First-principles data

- Ba2PtZn2 in C2/m: r²SCAN reflectivity at 450 nm 39 %, reflectivity at 550 nm 51 %, reflectivity at 633 nm 58 %, reflectivity at 650 nm 58 %
- lanthanum nickel indium antimonide (La2Ni4InSb3) in P-4m2: r²SCAN reflectivity at 450 nm 39 %, reflectivity at 550 nm 45 %, reflectivity at 633 nm 47 %, reflectivity at 650 nm 47 %
- MnB2 in Pmmn: r²SCAN reflectivity at 450 nm 45 %, reflectivity at 550 nm 45 %, reflectivity at 633 nm 47 %, reflectivity at 650 nm 47 %
- YbNiAl2 in Cmcm: r²SCAN reflectivity at 450 nm 52 %, reflectivity at 550 nm 50 %, reflectivity at 633 nm 54 %, reflectivity at 650 nm 55 %
- NbMnRu2 intermetallic in Fm-3m: r²SCAN reflectivity at 450 nm 61 %, reflectivity at 550 nm 58 %, reflectivity at 633 nm 56 %, reflectivity at 650 nm 56 %
- Sb4As3Se in Pm: r²SCAN+rVV10 reflectivity at 450 nm 73 %, reflectivity at 550 nm 74 %, reflectivity at 633 nm 74 %, reflectivity at 650 nm 74 %
- magnesium nickel phosphide (MgNi2P) in Pnma: r²SCAN reflectivity at 450 nm 43 %, reflectivity at 550 nm 48 %, reflectivity at 633 nm 50 %, reflectivity at 650 nm 51 %
- BaMnAsO6 in P312: r²SCAN+U reflectivity at 450 nm 14 %, reflectivity at 550 nm 12 %, reflectivity at 633 nm 8 %, reflectivity at 650 nm 7 %